Within LDA, Rb substituting for K in KYRuH6 in F-43m (1 in 8) (remark: doubtful: it includes the strain energy of another functional's geometry) is found to have a substitution energy of 0.89 eV.

Within HSE12, a film with its surfaces parallel to the (010) planes of YLuO₄ (~7 Å thick, indexed on the ordered crystal's axes, outermost Lu replaced by La) is found to have a calculated Eg (direct) of 4.401 eV.